First-principles data

Crystal; Case; Method; Remark; Result
near-interface oxygen vacancy in a-HfO2/a-Al2O3; a-HfO2 side, 0.9 Å from interface 1, local coordination 1 Al + 2 Hf; DFT-HSE06; "one site in one model; a metastable level; the defect moves or rebonds away from this site; a nearby site is lower; a lower state of another sort isn't counted; not converged with the cell's size; a lower structure may be missing; this method missed its lab check"; "transition level above valence band of amorphous HfO2 (+2/+1) 4.93 eV; transition level below conduction band of amorphous HfO2 (+2/+1) 0.62 eV; transition level above valence band of amorphous Al2O3 (+2/+1) 5.09 eV; transition level below conduction band of amorphous Al2O3 (+2/+1) 0.35 eV"
an O vacancy with added 2 H near the interface of amorphous HfO2 on amorphous SiO2; 2.0 Å into the amorphous HfO2 from interface 1; DFT-HSE06; "one site in one model; a metastable level; this method missed its lab check"; "transition level above valence band of amorphous HfO2 (+2/+1) 4.89 eV; transition level above valence band of amorphous HfO2 (+1/0) 2.44 eV"